First-principles data

OH-terminated amorphous HfO₂ (6.7 OH nm⁻²), reaction O-H* + HfI4 → O-HfI3* + HI, 1.19 nm² supercell, gas pressure 10 Pa by transition-state theory on r2SCAN+rVV10 (remark: not checked against measurements; one patch of a glass that a learned potential made; with estimated vibrations) -> Ea,des of the gaseous product at 250 °C (Arrhenius) 0.52 eV, log10(ν_des / s⁻¹) of the gaseous product at 250 °C 15.5, log10(k_des/s⁻¹) of the gaseous product at 250 °C 10.5
interstitial C at the (101) twin boundary in MnP-type NiSi, one solute atom per 1.01 nm² by RPBE (remark: not checked against measurements; the fracture surfaces are metastable) -> solute-induced change in the work of separation per solute atom in the Rice-Wang model, solute staying where cleavage leaves it (negative = embrittling) -0.93 eV
Hf vacancy on Si-terminated C49 HfSi2(021), unreconstructed by PBEsol + transition-state theory with r2SCAN vibrations (remark: the same calculation in r2SCAN missed its lab check on pure metals' adatoms; its lowest form is Si vacancy plus Hf vacancy plus Si adatom; a lower path may exist; a lower form of the defect may exist; another, rearranged cut of this plane is lower; this ideal face wouldn't be stable in equilibrium) -> decimal logarithm of the defect diffusivity in cm²/s for surface migration along [100] at 300 °C -27.1, log10 surface mass diffusivity δD [cm³/s], stoichiometric crystal, [100] direction, 100 °C -63.1, log10 surface mass diffusivity δD [cm³/s], stoichiometric crystal, [100] direction, 300 °C -44.0, log10 surface mass diffusivity δD [cm³/s], stoichiometric crystal, [100] direction, 400 °C -38.7
bare Cu(110) slab, reaction SiMe3(NMe2) → SiMe3* + NMe2* (SiMe3(NMe2) = (dimethylamino)trimethylsilane), 1.08 nm² supercell, gas pressure 10 Pa by transition-state theory on rev-vdW-DF2//r2SCAN+rVV10 (remark: this method missed its lab check on sticking probabilities; a lower path may exist; the product can fall back, so it assumes a further step that takes 1 s; with estimated vibrations) -> log10 of the site-normalized net reaction rate in s⁻¹ at 150 °C, with competing channels neglected -8.6, log10 of the site-normalized net reaction rate in s⁻¹ at 250 °C, with competing channels neglected -8.1, log10 of the site-normalized net reaction rate in s⁻¹ at 350 °C, with competing channels neglected -9.2, log10 of the site-normalized net reaction rate in s⁻¹ at 450 °C, with competing channels neglected -10.0
rutile TiO2 with 1 Si for Ti in 8 formula units, (110) film clamped to the lattice of RuO2, space group P1, the ideal rutile cell's axes a ≤ b by LDA (remark: the same calculation in PBEsol on the r2SCAN+rVV10 structure missed its lab check; for one orientation of the dopants) -> aa component of the electronic dielectric tensor 7.05, high-frequency dielectric constant along b 7.06, c-axis electronic dielectric constant 7.86
amorphous 4:1:1 indium-gallium-zinc oxide, O atom (neighbours In at 2.13 Å (which has 5 O), In at 2.17 Å (6 O), In at 2.19 Å (5 O), In at 2.19 Å (6 O); 2.37 Å from the defect) at an O vacancy holding one H (charge +1; as H on metal; the missing O was bonded to 4 In; nearest metals In at 2.0 Å, In at 2.3 Å, In at 2.6 Å, In at 2.6 Å and In at 3.5 Å) by r2SCAN ΔSCF (remark: not checked against measurements; a learned potential made the glass; without the cell's charged background, about 0.2 eV higher per unit of positive charge) -> O 1s chemical shift in binding energy, referenced to the average of all O sites in the defect-free film 0.33 eV
amorphous-phase AlF₃, reaction Al(acac)2* + F* + Hacac(g) → Al(acac)3* + HF(g) at a top Al atom (originally bonded to 5 F), 1.39 nm² surface cell by r2SCAN+rVV10 (remark: not checked against measurements; a state may be metastable; crowded by its periodic images; one site of one small amorphous model) -> ΔE_uptake of the ligand 0.77 eV
Si(100)-(2×1):H with one H per dimer atom, reaction [C4H9O3P]H* + Hf(NMe2)4 → [C4H9O3P]Hf(NMe2)3* + HNMe2 (Hf(NMe2)4 = tetrakis(dimethylamido)hafnium) at a full inhibitor layer of butylphosphonic acid (bound by BuPO3H2 + H* → PC4H10O3* + H2; 5.1 per nm²), 1.18 nm² supercell by optB88-vdW//r2SCAN+rVV10 (remark: not checked against measurements; from a constrained structure, not a true saddle) -> transition-state energy relative to the separated reactants 3.45 eV, reaction barrier from the adsorbed state 4.43 eV
gas-phase ion-pair dissociation e⁻ + Hf(O)H → HfH⁺ + O⁻ + e⁻ by r2SCAN-D4//ωB97X-D3(BJ) (remark: not checked against measurements) -> 0 K thermochemical limit for the reaction 13.38 eV
dissociation of adsorbed CH₃CHCH into CH₂CHCH* and H* on Si-terminated NiSi₂(111) by rev-vdW-DF2 -> C-H bond length in the transition state (breaking bond) 1.74 Å, magnitude of the TS imaginary frequency with the slab atoms held fixed 470 cm⁻¹, net Bader charge of the adsorbate at the transition state -1.16 e, ZPE(TS) − ZPE(reactant state) -0.15 eV
N-terminated rock-salt TaN(111) / Al-terminated θ-CuAl2(110) junction, stack given from the bottom upwards, 7:3 matched surface cells, coherency strain up to 1.6%, azimuthal misorientation 17° between successive crystals' close-packed rows by PBEsol (remark: the same calculation in r2SCAN missed its lab check; an idealized interface) -> work of adhesion Wad of the TaN (lower)/CuAl₂ (upper) interface 1.11 J/m2
oxidation of Si(SiH₃)F₂-SiH₃ (a cluster analogue of silicon) at its Si-Si linkage by H₂O₂ plus HF in aqueous media, multi-step oxidation pathway, 3 extra explicit waters, 1 mol L⁻¹ pre-associated etchant by LC-ωPBE-D3(BJ)/SMD//B3LYP-D4 (remark: this method missed its lab check; in ωB97M-V/SMD it lies below a neighboring minimum, so is no barrier from that side) -> free energy of TS1 (Si–O formation with H transfer) relative to the isolated reactants at 25 °C 36.1 kJ/mol
hydroxylated β-Ga₂O₃(010) with 5.8 terminal and 5.8 bridging OH/nm², reaction O-H* + ZrCl4 → O-ZrCl3* + HCl (first ligand exchange), 1.37 nm² surface cell by transition-state theory on ωB97M-V//r2SCAN+rVV10 (remark: r2SCAN+rVV10 missed its lab check on barriers; other bonds change too; the products lie above the transition state) -> log10 k_ads→TS (k in s⁻¹) at 100 °C 0.8, log10 k_ads→TS (k in s⁻¹) at 200 °C 3.2, log10 k_ads→TS (k in s⁻¹) at 300 °C 4.8, log10 k_ads→TS (k in s⁻¹) at 400 °C 5.9
gas-phase reaction Sn(SiH3)4 → Sn(SiH3)3 + SiH3 by PBE0-D3(BJ) -> bond dissociation energy at 298 K (as an enthalpy) 261.4 kJ/mol, reaction entropy at 298 K and 1 bar 174 J/(mol K)
bare W(110) slab, reaction MoCp2H2 → MoH(C5H5)2* + H* (MoCp2H2 = bis(cyclopentadienyl)dihydridomolybdenum) at a full inhibitor layer of aniline (bound by aniline → C6H6N* + ½ H2; 2.0 per nm²), 1.48 nm² supercell, gas pressure 10 Pa by transition-state theory on r2SCAN+rVV10 (remark: not checked against measurements; a spectator ligand has slipped on or left its metal; from a constrained structure, not a true saddle; with estimated vibrations) -> base-10 logarithm of the Arrhenius A factor for reaction from the adsorbed precursor state in s⁻¹ at 250 °C 13.1, log10 of the rate constant from the adsorbed state in s⁻¹ at 250 °C 0.9
parallel bilayer of SnS2 on ZrS2 midway between AbC AbC and AbC BcA stacking, stacking notation starts at the bottom, capitals mark anions, common in-plane lattice imposed on the layers by LDA (remark: not checked against measurements) -> stacking energy relative to AbC AbC 27.95 meV per unit cell, van der Waals gap (distance between facing atomic planes) 2.930 Å, electrostatic potential offset between vacuum plateaus (top minus bottom) -2.0 mV